First-principles data

formula, space group, functional, E_coh (DMC) [eV per atom], experiment
BaCa2P2, P-3m1, diffusion Monte Carlo on cohesion (with LDA's fixed nodes), 3.81, -
LaHI2, P63/mmc, diffusion Monte Carlo on cohesion (with LDA's fixed nodes), 3.90, -
rocksalt magnesium selenide, Fm-3m, diffusion Monte Carlo on cohesion (with LDA's fixed nodes), 3.53, MgSe (phase not stated): cohesive energy 662 kJ/mol (heats of formation)
(CH6N3)(BF4), R3m, diffusion Monte Carlo on cohesion (with LDA's fixed nodes), 4.42, -
α-magnesium hydride, -, diffusion Monte Carlo on cohesion (with LDA's fixed nodes), 2.35, "cohesive energy 658.3 kJ/mol (298.15 K, atomisation enthalpy at 298 K)"
LiBO2, Pna21, diffusion Monte Carlo on cohesion (with LDA's fixed nodes), 5.95, -
P4Se3, R3, diffusion Monte Carlo on cohesion (with LDA's fixed nodes), 3.02, -
potassium bromate, R3m, diffusion Monte Carlo on cohesion (with LDA's fixed nodes), 2.64, -
TeSe2, C2, diffusion Monte Carlo on cohesion (with LDA's fixed nodes), 2.44, -
Y4SbO4Br, Cmmm, diffusion Monte Carlo on cohesion (with LDA's fixed nodes), 6.50, -
KClO4, Pnma, diffusion Monte Carlo on cohesion (with LDA's fixed nodes), 2.81, -
MgB7, Imma, diffusion Monte Carlo on cohesion (with LDA's fixed nodes), 5.59, -
perovskite yttrium scandate, -, diffusion Monte Carlo on cohesion (with LDA's fixed nodes), 7.23, -
Sb2Te2O11, C2/c, diffusion Monte Carlo on cohesion (with LDA's fixed nodes), 3.67, -
BaAlSiH, P3m1, diffusion Monte Carlo on cohesion (with LDA's fixed nodes), 3.59, -
I2O5, P21/c, diffusion Monte Carlo on cohesion (with LDA's fixed nodes), 2.40, -
BaMg2Sb2, P-3m1, diffusion Monte Carlo on cohesion (with LDA's fixed nodes), 2.99, -
chalcopyrite-type CuPN2, -, diffusion Monte Carlo on cohesion (with LDA's fixed nodes), 4.29, -
beryllium phosphide, P42/nmc, diffusion Monte Carlo on cohesion (with LDA's fixed nodes), 3.65, -
SrBe3O4, P-62c, diffusion Monte Carlo on cohesion (with LDA's fixed nodes), 5.88, -
cubic BAs, F-43m, diffusion Monte Carlo on cohesion (with LDA's fixed nodes), 4.64, -
RbSb2Se4, P-1, diffusion Monte Carlo on cohesion (with LDA's fixed nodes), 2.93, -
NaAgF4, C2/m, diffusion Monte Carlo on cohesion (with LDA's fixed nodes), 2.94, -
γ-Be2(BO3)F, -, diffusion Monte Carlo on cohesion (with LDA's fixed nodes), 6.23, -